K<sub>2</sub>S<sub>2</sub>O<sub>4</sub>ClF (Pm, monoclinic) ([100] axis strained uniaxially by -2%) was studied in DFT (PBEsol), where its lattice constant a equals 4.857 Å, its lattice constant b equals 5.583 Å, its lattice constant c equals 7.693 Å, its density equals 2.165 g/cm³, its mean distance to the nearest neighbour equals 1.889 Å and its shortest distance from Cl to its first shell of neighbours equals 2.528 Å.

gold (Au) (Fm-3m, cubic) was studied in SCAN, where its density of states within about 0.2 eV of the Fermi level equals 0.275 states/eV per atom and its mean Fermi velocity equals 13.96 10⁵ m/s.

When TiO2 (anatase, I41/amd) is measured, the electron mass is 1 m_e (approximate). Within GFN1-xTB (tight binding), titania (TiO<sub>2</sub>) (Pnma, orthorhombic) (remark: doubtful: it relaxed to a cell whose proportions differ from the given one's by over 8%) is found to have an electron effective mass of 2.09 m_e.

Ge<sub>3</sub>SO<sub>6</sub> (Cmcm, orthorhombic) (2 GPa) was studied in HSE06@PBE, where its theoretical band gap equals 3.85 eV.